Calculated properties

crystal	symmetry	system	theory	remark	result
Zr3In	Pm-3m	r2SCAN structure	hybrid DFT (HSE06)	-	average Fermi velocity 4.76 ×10⁵ m/s
monoclinic hafnium(IV) oxide	P21/c	(Zr_Hf + v_O) complex, on the O site with 4 Hf neighbours at a mean 2.20 Å, net spin 0 μB at charge 0 and 1 μB at charge -1	HISS	such values missed their lab check	vertical photoionization energy for electron emission from charge state -1 1.59 eV
breakup of the free negative ion PtCl(CO)2⁻ into Pt(CO)2 and Cl⁻ fragments	-	-	ωB97M-V//ωB97X-D3(BJ)	not checked against measurements	E_diss at 0 K 1.54 eV
diamond-cubic germanium	Fd-3m	H_i defect, net spin 1 μB at charge 0 and 0 μB at charge -1, in a metastable form at charge 0	DD-r2SCAN + one-dimensional multiphonon theory with HSE06 coupling	one charge is never the lowest (negative U); from an extrapolated curve; near or past the s-wave limit, so it only shows fast capture; such values missed their lab check badly, and real capture can be far faster	hole-capture cross section of the -1 charge state at 300 K, direct multiphonon process 2e-13 cm²
freestanding (100)-oriented film of rocksalt AlN (Fm-3m, 9 cation layers thick)	-	bare	r2SCAN+rVV10	not checked against measurements	⟨d_bond⟩ in cation layer 1 from the surface (both faces averaged) 2.011 angstrom; ⟨d_bond⟩ in cation layer 2 from the surface (both faces averaged) 2.022 angstrom; ⟨d_bond⟩ in cation layer 3 from the surface (both faces averaged) 2.015 angstrom; ⟨d_bond⟩ in cation layer 4 from the surface (both faces averaged) 2.016 angstrom; ⟨d_bond⟩ in cation layer 5 from the surface (both faces averaged) 2.015 angstrom
In-Ga-Zn oxide (amorphous, 3:1:1 metal atomic ratio)	-	In atom (with a share of the trapped electrons; neighbours O at 2.12, 2.17, 2.19, 2.36 and 2.41 Å; nearest metal In at 3.04 Å; 3.37 Å from the defect) at interstitial H (charge -1; as a hydroxyl; nearest metals In at 2.5 Å, In at 2.6 Å, In at 2.7 Å, Zn at 2.8 Å and In at 2.8 Å)	r2SCAN ΔSCF	not checked against measurements; a learned potential made the glass; metals trap two of the electrons, and in HSE06 such forms are almost never as stable as charge +1; includes a lasting rearrangement of the glass; without the cell's charged background, about 0.2 eV higher per unit of positive charge	In 3d BE shift vs. mean In BE of the defect-free film -0.01 eV
amorphous SiO2 with 4.1×10¹⁴ OH/cm²	-	reaction Ru(acac)2(CO)2 → Ru(acac)2(CO)* + CO (Ru(acac)2(CO)2 = bis(acetylacetonato)dicarbonylruthenium) at a full inhibitor layer of acetic acid (bound by AcOH + OH* → C2H3O2* + H2O; 3.4 per nm²), 1.45 nm² cell, gas at 10 Pa	transition-state theory on r2SCAN+rVV10	not checked against measurements; an unconfirmed saddle; crowded by its periodic images; one patch of a glass that a learned potential made; the separated products may be too high; the slab has a lower form; with estimated vibrations	log10 of net reaction events per site per second at 150 °C, disregarding competing reactions -18.6; log10 of net reaction events per site per second at 250 °C, disregarding competing reactions -15.8; log10 of net reaction events per site per second at 350 °C, disregarding competing reactions -13.8
the gas-phase dissociative ionization e⁻ + Mo(O)HCl → MoHCl + O⁺ + 2 e⁻	-	-	r2SCAN-D4//ωB97X-D3(BJ)	not checked against measurements	Eth (thermochemical, 0 K) 20.41 eV
low-density non-crystalline InGaZnO4 (mass density 5.53 g/cm³)	-	O atom (neighbours Ga at 1.88 Å (which has 4 O), In at 2.04 Å (4 O), In at 2.07 Å (5 O); 2.35 Å from the defect) at an O vacancy (charge +2; the missing O was bonded to 2 In and 1 Ga; nearest metals In at 2.1 Å, In at 2.5 Å, Ga at 2.6 Å, Ga at 3.2 Å and Zn at 3.6 Å)	HSE06 on r2SCAN geometries	such values missed their lab check; a learned potential made the glass; includes a lasting rearrangement of the glass	¹⁷O quadrupolar coupling constant C_Q 6.28 MHz; asymmetry ηQ of the quadrupole coupling tensor 0.81
hydroxylated α-Al2O3(0001), with 15.3 bridging OH per nm²	-	Ta atom (bonded to 5 Cl, and to O of the surface) of intact adsorbed TaCl5, coverage 0.73 per nm²	r2SCAN+rVV10	a bond of the surface opens	Ta-Cl bond length (min) 2.32 angstrom; largest bonded Ta–Cl distance 2.39 angstrom; tantalum–oxygen bond distance to the surface 2.03 angstrom; height h above the top non-H atom of the adsorbate-free slab 2.8 angstrom
reaction (Cp)* → cyclo[CCHCHCHCH]* + H* on Rh(111) precovered with 3.0 I per nm²	-	1.01 nm² cell	optB88-vdW//rev-vdW-DF2	not checked against measurements	energy change of the surface reaction, each species adsorbed on its own 0.77 eV
Ne–Pd pair (neutral atoms, isolated)	-	lowest electronic state found	scalar-relativistic r2SCAN	-	ε_HOMO(R = 1.1 Å) -4.89 eV; ε_HOMO(R = 1.2 Å) -4.81 eV; ε_HOMO(R = 1.3 Å) -4.72 eV; ε_HOMO(R = 1.4 Å) -4.62 eV; ε_HOMO(R = 1.5 Å) -4.50 eV; ε_HOMO(R = 1.6 Å) -4.38 eV
gas-phase ligand exchange Nb((CH3)3CN)(N(CH3)2)3 + AlCl3 → Nb((CH3)3CN)(N(CH3)2)2Cl + Al(N(CH3)2)Cl2	-	-	ωB97X-D3(BJ)	-	length of the first reactant's niobium–nitrogen bond undergoing reaction 2.00 angstrom; first-reactant Mayer bond order for the Nb–N bond that undergoes reaction 0.85; Hirshfeld charge of Nb in the first reactant 0.78 e; reacting Al-Cl bond distance in reactant 2 2.07 angstrom; Mayer bond index for the Al-Cl bond that reacts in the second reactant 1.27; Hirshfeld charge on Al in the second reactant 0.54 e
amorphous In-Zn oxide (In:Zn = 1:5)	-	O atom (bonded to 4 Zn; 3.03 Å from the defect) at interstitial H (charge -1; as H on metal; nearest metals Zn at 1.6 Å, Zn at 1.9 Å, Zn at 2.4 Å, Zn at 2.4 Å and Zn at 2.9 Å)	LAK on r2SCAN geometries	such values missed their lab check; a learned potential made the glass; usually not the lowest form at this charge	¹⁷O quadrupolar coupling constant C_Q -2.89 MHz
Cl⁻ formation from gaseous SnCl2Br2 by electron-induced ion-pair dissociation, leaving SnClBr2⁺	-	-	r2SCAN-D4//ωB97X-D3(BJ)	not checked against measurements	Eth (thermochemical, 0 K) 8.31 eV
iridium (Ir)	Fm-3m	free-standing [100] NW (diameter 1 nm), 21 atoms per repeat, 300 K, current along the wire, by projection on atomic spheres	DFT (r2SCAN)	-	fraction of the ballistic conductance carried by undercoordinated atoms 87.0 %
amorphous indium zinc oxide with an atomic In:Zn ratio of 1:1	-	O atom (bonded to 3 In and 1 Zn at 1.99 to 2.52 Å), defect-free, quenched sample 2	LAK on r2SCAN geometries	such values missed their lab check; a learned potential made the glass	¹⁷O quadrupolar coupling constant C_Q -2.75 MHz
monoclinic zirconium(IV) oxide	P21/c	Ge_Zr defect, charge -2	DFT (r2SCAN)	-	2-atom average of the Zr net atomic charge (Bader) at 3.6 Å from the defect center 2.67 e; O Bader charge averaged over 2 atoms of the type with the lower signed value among 2 types 3.6 Å from the defect center -1.35 e; q_Bader(O) for one atom 3.6 Å from the defect center (higher of 2 distinct values at this distance) -1.31 e; net Bader charge of one zirconium atom located 3.8 Å from the centre of the defect 2.65 e; net Bader charge of one zirconium atom located 4.1 Å from the centre of the defect 2.65 e; net Bader charge of one oxygen atom located 4.6 Å from the centre of the defect -1.30 e
wurtzite GaN with Ca on 8.33% of the cation sites and Hf on 8.33% of the cation sites	-	stress-free, one quasi-random Ga40Ca4Hf4N48 cell	r2SCAN+rVV10	this method missed its lab check	ordinary component of the high-frequency dielectric tensor, E ⊥ c 5.64; electronic dielectric constant along [0001] 5.82
an antiparallel bilayer of MgCl2 on H-MoTe2 in AbA CbA stacking	-	sites lettered from the bottom, anions in capitals, strained to a common lattice	HSE06-D3(BJ) on r2SCAN+rVV10 geometries	not checked against measurements; sensitive to the layer spacing, which this method didn't relax	ΔE_tot w.r.t. AbA BaC stacking 7.80 meV per unit cell
V_O near the a-HfO2/a-In3GaZn2O8 interface	-	5.1 Å into the amorphous HfO2 from interface 1, total charge +2, reaction: H in the O vacancy + H on a nearby anion → the vacancy + H2	r2SCAN + harmonic transition-state theory	one path at one site in one model; the reactants have a lower arrangement; only H's modes are counted; no tunnelling; not checked against measurements	H/D KIE for the forward step at 125 °C 3.6; H/D KIE for the forward step at 400 °C 2.4
4-formula-unit SrTiO3 perovskite supercell with 1 Ba substituted for Sr	-	(001) film clamped to the lattice of LaNiO3, space group Cmm2, pseudocubic axes a ≤ b, single domain at 0 K and fixed strain	DFT (PBEsol)	the same calculation in r2SCAN+rVV10 missed its lab check; for one orientation of the dopants; the cell is polar, so this may be a frozen ferroelectric's response; omits the quantum motion that keeps real SrTiO3 non-polar	effective out-of-plane k value over ±1 MV/cm 35.1; induced out-of-plane polarisation at a field of 1 MV/cm, in the stiffer sense 2.97 μC/cm2; out-of-plane energy storage density at 1 MV/cm (stiffer polarity) 1.49 J/cm³
K–Rb pair (neutral atoms, isolated)	-	lowest electronic state found, relative to the separate atoms	scalar-relativistic MP2	not checked against measurements	E_int at R = 1.5 Å 27.38 eV; E_int at R = 1.6 Å 19.98 eV; E_int at R = 1.8 Å 10.59 eV; E_int at R = 2 Å 5.588 eV; E_int at R = 2.2 Å 2.969 eV; E_int at R = 2.4 Å 1.596 eV
glassy In2O3	-	reaction In-O + HF → In-F + H-O of one molecule with one In-O bond, at one 2.18 Å bond picked as typical, with the attacked In bonded to 6 O, and the leaving O to 4 In at angles of 102°, 104° and 128° to the bond	r2SCAN+rVV10	this method missed its lab check on reaction energies; a learned potential made the glass; other bonds change too; the search is unsure in glasses with a metal; the molecule falls apart with no barrier	ΔrG at 25 °C and gas partial pressures of 1 bar each 0.44 eV; ΔrG at 400 °C and gas partial pressures of 1 bar each 1.03 eV; ΔrG at 900 °C and gas partial pressures of 1 bar each 1.79 eV